Simulation summary

According to r²SCAN+rVV10, orthorhombic Bi2Hf3Sb [No. 63] has a bulk modulus of 104 GPa.

At the r²SCAN level, rhombohedral Fe6VGe [No. 166] shows a formation energy of -0.09 eV per atom.

According to r²SCAN+rVV10, a neutral Te vacancy in Cu2GaAlTe4 [I-4] has a change of the net moment by a vacancy of 0.00 μB.

According to r²SCAN, a neutral Ti vacancy in DyTiGe [P4/nmm] (remark: 4f moments left out) has a change of the net moment by a vacancy of 0.90 μB.

At the r²SCAN level, rhombohedral OsTi3Zr2(11-20) surface [No. 166] shows a work function of 3.53 eV.

At the r²SCAN level, tetragonal Sn8Pd40IrY7 [No. 139] shows a formation energy of -0.63 eV per atom.

According to r²SCAN, the (123) surface of Lu3Pd2Ga9 [Immm] has a work function of 4.30 eV.

At the r²SCAN level, the (11-21) surface of Zr6NiAl2 [P-62m] (no spin) shows a surface energy of 1.78 J/m².

According to r²SCAN, the (211) surface of V3Co [Pm-3n] (no spin) has a work function of 4.17 eV.

According to r²SCAN, Mn5SiB2 [I4/mcm] has a bulk modulus of 164 GPa.

At the r²SCAN level, orthorhombic PdY(010) surface [No. 63] (remark: on (010), C next to Y, H to Pd and Y) shows a barrier to splitting adsorbed CH4 in r2SCAN of 0.85 eV, a barrier to splitting gaseous CH4 in r2SCAN of 0.713 eV and an energy of CH4's fragments side by side in r2SCAN of -0.32 eV.

At the r²SCAN level, tetragonal Co2FeMn [No. 123] shows a bulk modulus of 205 GPa.